Calculations on europium on the bismuth site (Eu_Bi) in BiGaTeO6 (P312, trigonal) (growth conditions most conducive to defect formation) with r2SCAN with HSE06 band edges (remark: further charges may be stable; Its formation energy is below zero at every Fermi level, so either the crystal takes up this defect in bulk, or a competing phase that would limit it isn't listed) yield a formation energy in the 0 charge state with the Fermi level at the valence band maximum of -0.13 eV, a formation energy in the -1 charge state with the Fermi level at the valence band maximum of 2.24 eV, a formation energy in the -2 charge state with the Fermi level at the valence band maximum of 5.58 eV and a formation energy in the -3 charge state with the Fermi level at the valence band maximum of 8.07 eV.
Calculations on BiRu2O6 (P-31m, trigonal) with DFT-r2SCAN yield an energy above the convex hull of 28 meV per atom, a cohesive energy per atom of 4.71 eV atom⁻¹, a D_calc of 7.31 g/cm3 and a formation enthalpy with spin-orbit coupling of -1.110 eV atom⁻¹.
Calculations on Ag on Sr's site in SrAgAsO4 (Cmcm) (in equilibrium with the phases into which the crystal would decompose) with r2SCAN with HSE06 band edges (remark: further charges may be stable) yield a formation energy in the 0 charge state with the Fermi level at the valence band maximum of 0.38 eV and a formation energy in the -1 charge state with the Fermi level at the valence band maximum of 1.75 eV.
With r2SCAN with HSE06 band edges, we obtain for magnesium on the copper site (Mg_Cu) in ilmenite-type CuVO3 (R-3, rhombohedral) (remark: further charges may be stable) a (+/0) level relative to the valence band maximum of 1.43 eV and a (+/0) level's depth below the conduction band minimum of 0.02 eV.
With r2SCAN+rVV10, we obtain for a (1 1 0) slab of ordered CuAlTe1.5S0.5 (C2, monoclinic) (top layer S, then Al and, on the other side, top layer Cu, then Te) a surface energy averaged over both terminations of 0.57 J/m2 and an average tensile surface stress (τ11 + τ22)/2 of 0.0 N/m.
With DD-RSH-CAM, we obtain for interstitial Ni in HfO2 (Pca21) a (-/2-) level relative to the valence band maximum of 6.38 eV and a (-/2-) level's depth below the conduction band minimum of 0.80 eV.
With DFT-r2SCAN, we obtain for the (110) surface of MgAlON (Pca21) (ending in AlN over AlN, from the bulk band edges) an ionization energy of 5.9 eV.
With DFT-r2SCAN, we obtain for the oxygen-niobium pair (O_i–Nb_Zr) in monoclinic zirconium(IV) oxide (remark: Nb_Zr–O_i(-3) is lower with its parts further apart; the host may rearrange around Nb_Zr–O_i(-3)) a (2-/3-) level relative to the valence band maximum of 3.85 eV.
Calculations on a dilute Ga solute in Y3Rh2Si3 (Cmcm, orthorhombic) with DFT-r2SCAN (remark: it replaces Si) yield a dissolution energy at saturation of 0.19 eV and a ΔV on adding the solute of 3.1 Å³ per solute atom.
Calculations on molybdenum(VI) nitride trichloride (P-1, triclinic) with r2SCAN+rVV10 yield a calculated bandgap energy of 1.9 eV.
Calculations on a boron monovacancy (V_B) in orthorhombic praseodymium orthoborate with r2SCAN with HSE06 band edges (remark: 4f levels left out) yield a (2-/3-) level relative to the valence band maximum of 2.94 eV and a (2-/3-) level's depth below the conduction band minimum of 3.40 eV.
Calculations on a (1 0 1) slab of MgNbRu2 (P4/mmm, tetragonal) (top layer Ru, then Nb) with DFT-r2SCAN yield a workfunction of 4.2 eV.
Calculations on a neutral silicon monovacancy (V_Si) in Ba5Si2As (I4/mcm, tetragonal) (silicon chemical potential at its upper limit) with DFT-r2SCAN (remark: Another defect let the crystal relax to a form that is 6 meV per atom lower, so the crystal is unstable at 0 K, and these numbers are for the undistorted form) yield a defect formation enthalpy ΔHf of 2.0 eV.
Calculations on O vacancy in TeSO4 (Ima2) (site 8c at 0.07 0.64 0.5) with DFT-HSE06 (remark: further charges may be stable; By its imaginary polar vibration the perfect crystal would distort at 0 K, and these numbers are for the undistorted form) yield a (2+/+) level relative to the valence band maximum of 1.63 eV, a (2+/+) level's depth below the conduction band minimum of 2.73 eV, a (+/0) level relative to the valence band maximum of 2.03 eV, a (+/0) level's depth below the conduction band minimum of 2.33 eV, a (0/2-) level relative to the valence band maximum of 2.83 eV and a (0/2-) level's depth below the conduction band minimum of 1.53 eV.
Calculations on hydrogen at an interstitial site (H_i) in CdGeAsP (I212121, orthorhombic) (growth conditions most conducive to defect formation) with r2SCAN with HSE06 band edges yield a defect formation energy E^f for a mid-gap Fermi level of 1.21 eV.
With DFT-r2SCAN, we obtain for a (0001) slab of Tb2Co2I (P63/mmc, hexagonal) (top layer I, then Tb) a workfunction of 4.4 eV.